{"compound": "Na2Li2HfO4 (001) surface", "space_group": "C2/m, no. 12", "system": "18.4 Å film", "method": "BEEF-vdW", "remark": "doubtful: it includes the strain energy of another functional's geometry", "surface energy γ [J/m²]": 0.5}
{"compound": "La2YCu3O6", "space_group": "C2/m", "system": "(110) surface, 3.6 Å film", "method": "DFT (PBEsol)", "surface energy γ [J/m²]": 0.8}